| formula | case | method | remark | Rh 3d5/2 core-level binding energy relative to EF (calibrated against one experimental peak) [eV] | Rh 3d5/2 core-level shift with respect to the substrate line [eV] |
|---|---|---|---|---|---|
| clean (111) surface of rhodium | surface Rh atom (bonded to 9 Rh, and to Si of the adsorbate; 0.1 Å above the adsorbate-free surface's top heavy atom; one of 2 alike) beside reacted SiH2I2 (split into SiH (on Rh), H (on Rh) and 2 × I (on Rh)), surface concentration Γ = 1.01 nm⁻² | RPBE ΔSCF on r2SCAN+rVV10 geometries | its lab check passed, but had no case like this; other products may be lower | 306.81 | -0.41 |